Computed values

Calculations on NaZr3O2N2 (space group P63/mmc) with r²SCAN yield a shear modulus of 103 GPa and an E-modulus of 254 GPa.
Calculations on K16Cd8OTe15 (space group P-1) with r2SCAN+rVV10 yield a shear modulus of 7 GPa and an E-modulus of 18 GPa.
Calculations on ordered Cs2In1.5Al0.5SiP4 (space group I222) with r2SCAN+rVV10 yield a shear modulus of 18 GPa and an E-modulus of 44 GPa.
Calculations on Au5Al12Si (space group C2/m) with r²SCAN yield a shear modulus of 57 GPa and an E-modulus of 146 GPa.
With r²SCAN, we obtain for UB6O12 (space group R-3) a shear modulus of 21 GPa and an E-modulus of 54 GPa.
With r²SCAN, we obtain for Co6Sn2N (space group Fm-3m) a shear modulus of 86 GPa and an E-modulus of 223 GPa.
Calculations on Lu2TaC2Sb (space group P63/mmc) with r²SCAN yield a shear modulus of 92 GPa and an E-modulus of 228 GPa.
With r²SCAN, we obtain for HgZn2Si3As6 (space group Pna21) a shear modulus of 43 GPa and an E-modulus of 108 GPa.
With r²SCAN, we obtain for Y3Tl2C2 (space group R-3m) a shear modulus of 29 GPa and an E-modulus of 75 GPa.
With r²SCAN, we obtain for Zr9Ta3Pd32Al14 (space group Cmm2) a shear modulus of 65 GPa and an E-modulus of 174 GPa.
With LDA, we obtain for NdCu4P2 (space group Pnnm) a shear modulus of 71 GPa and an E-modulus of 184 GPa.
Calculations on Sr2HfSe4 (space group Pbca) with r2SCAN+rVV10 yield a shear modulus of 19 GPa and an E-modulus of 50 GPa.